Simulation summary

C4Hf6SiV (space group No. 187); DFT-PBEsol; DOS near E_F (about ±0.4 eV): 0.478 states/eV per atom; spin polarization P close to the Fermi level: 16.18 %; maximum local spin moment: 1.013 Bohr magnetons
tungsten vanadium oxide (WVO4) (space group No. 31), +3% biaxial strain in the (010) plane, other dimensions held; rSCAN; DOS near E_F (about ±0.4 eV): 0.352 states/eV per atom; spin polarization P close to the Fermi level: 52.57 %; maximum local spin moment: 1.794 Bohr magnetons
WHfS4 (space group P-3m1); DFT-r2SCAN; DOS near E_F (about ±0.4 eV): 0.102 states/eV per atom
Ta2TiCo9 intermetallic (space group No. 164), +2.4% uniaxial strain along [0001], other dimensions held; vdW-DF-cx; DOS near E_F (about ±0.4 eV): 1.272 states/eV per atom